Simulation summary

Task: estimate the optB88-vdW//r2SCAN+rVV10 result for MoCl5 adsorbed on a full inhibitor layer of butanethiol (bound by BuSH → C4H9S* + ½ H2; 6.1 per nm²), less one molecule per cell, on clean (110) surface of tungsten (1.48 nm² cell) (remark: not checked against measurements; it binds more strongly between the inhibitors; the adsorbed precursor is ionized, so this holds only at about one per cell; the reference layer relaxed to a lower form).
Answer: E<sub>ads</sub> of the molecule (negative = bound) -2.05 eV

Q: What does HSE06-D3(BJ)//r2SCAN+rVV10 give for the reaction O-H* + Mo(NMe2)4 → O-Mo(NMe2)3* + HNMe2 (Mo(NMe2)4 = tetrakis(dimethylamido)molybdenum) at a full inhibitor layer of bis(dimethylamino)dimethylsilane (bound by SiMe2(NMe2)2 + H* → SiC4H12N* + C2H7N; 2.1 per nm²) on amorphous SiO<sub>2</sub> with 4.1 OH per 100 Å² of surface (1.45 nm² cell) (remark: not checked against measurements; one patch of a glass that a learned potential made; the slab has a lower form)?
A: The ΔE<sub>rxn</sub> (separated reactants → adsorbed products) is -0.05 eV and the reaction energy to the fully separated products, referenced to the separated reactants is 0.26 eV.

Task: estimate the r2SCAN+rVV10 result for H2 adsorbed on amorphous Si3N4 with 4.3 NH2 and 4.3 NH per nm², carrying the product of RuCpEt(CO)2 → RuC9H10O2* (with new covalent bonds) (1.16 nm² cell) (remark: not checked against measurements; one patch of a glass that a learned potential made; the reference surface relaxed to a lower form; the slab has a lower form).
Answer: E<sub>ads</sub> of the molecule (negative = bound) -0.08 eV

Task: estimate the rev-vdW-DF2//r2SCAN+rVV10 result for MoCl5 adsorbed on a full inhibitor layer of phenol (bound by phenol → C6H5O* + ½ H2; 5.6 per nm²), less one molecule per cell, on bare TiN(100) surface (1.78 nm² cell) (remark: not checked against measurements; its electronic state is in doubt; the adsorbed precursor has a lower state, perhaps behind a barrier; the adsorbed precursor is ionized, so this holds only at about one per cell).
Answer: E<sub>ads</sub> of the molecule (negative = bound) -1.65 eV

Q: What does transition-state theory on ωB97M-V//r2SCAN+rVV10 give for the reaction O-H* + HfCpCl3 → O-HfCl3* + CpH (HfCpCl3 = trichloro(cyclopentadienyl)hafnium) at a full inhibitor layer of acetylacetone (enol) (bound by Hacac + OH* → C5H7O2* + H2O; 3.3 per nm²) on amorphous HfO<sub>2</sub> with 6.7 OH per 100 Å² of surface (1.19 nm² cell, gas at 10 Pa) (remark: not checked against measurements; a surface atom is drawn up, over an unknown barrier; an unconfirmed saddle; one patch of a glass that a learned potential made; with estimated vibrations)?
A: The log10 of the net rate per site in s⁻¹ at 150 °C, ignoring competing reactions is -21.8, the log10 of the net rate per site in s⁻¹ at 250 °C, ignoring competing reactions is -18.0 and the log10 of the net rate per site in s⁻¹ at 350 °C, ignoring competing reactions is -15.4.

Task: estimate the optB88-vdW//r2SCAN+rVV10 result for (benzene)(1,3-cyclohexadiene)ruthenium adsorbed on a full inhibitor layer of butanethiol (bound by BuSH → C4H9S* + ½ H2; 6.1 per nm²), less one molecule per cell, on bare Cu(111) (1.48 nm² cell) (remark: not checked against measurements).
Answer: E<sub>ads</sub> of the molecule (negative = bound) -0.77 eV

Q: What does r2SCAN+rVV10 give for tricarbonyl(trimethylenemethane)ruthenium adsorbed on a full inhibitor layer of pinacolborane (bound by HBpin → BC6H12O2* + ½ H2; 2.5 per nm²), less one molecule per cell, on clean (0001) surface of ruthenium (1.57 nm² cell) (remark: not checked against measurements)?
A: The E<sub>ads</sub> of the molecule (negative = bound) is -4.09 eV.

Task: estimate the r2SCAN+rVV10 result for the reaction Mo(MeCp)(CO)2(NO) → Mo(MeCp)(CO)(NO)* + CO (Mo(MeCp)(CO)2(NO) = dicarbonyl(methylcyclopentadienyl)(nitrosyl)molybdenum) on amorphous Ta<sub>2</sub>O<sub>5</sub> with 4.7 OH per 100 Å² of surface (1.27 nm² cell) (remark: one patch of a glass that a learned potential made; other bonds change too; the slab has a lower form).
Answer: Mo-O distance of the bond formed in the reaction, in the product geometry 2.13 Å

Q: What does r2SCAN+rVV10 give for the reaction MoO2(acac)* + H2 → MoHO2* + Hacac on amorphous WO3 with 4.1 OH per nm² (a model of tungsten's native oxide), carrying the product of MoO2(acac)2 → MoO2(acac)* + acac* (1.46 nm² cell) (remark: not checked against measurements; a structure isn't fully relaxed; one patch of a glass that a learned potential made; the precursor's own reaction is doubtful)?
A: The reaction energy to the fully separated products, referenced to the separated reactants is 1.60 eV and the gaseous product desorption energy is 0.66 eV.

Task: estimate the ωB97M-V//r2SCAN+rVV10 result for Mo(CO)6 adsorbed on a full inhibitor layer of butyltrihydroxysilane (bound by Si(nBu)(OH)3 + OH* → SiC4H11O3* + H2O; 3.6 per nm²) on amorphous Al<sub>2</sub>O<sub>3</sub> with 7.2 OH per 100 Å² of surface (1.11 nm² cell) (remark: not checked against measurements; one patch of a glass that a learned potential made; the reference layer relaxed to a lower form; the slab has a lower form).
Answer: E<sub>ads</sub> of the molecule (negative = bound) -0.59 eV

Q: What does transition-state theory on r2SCAN+rVV10 give for bis(tert-butylimido)bis(dimethylamido)molybdenum adsorbed on wz-CoO(0001) with 5.7 bridging OH nm⁻², as a model of the native oxide on cobalt (1.40 nm² cell, gas at 10 Pa) (remark: not checked against measurements)?
A: The log₁₀ of the equilibrium fractional surface coverage of the undissociated molecule at 250 °C, reactions excluded is -1.5.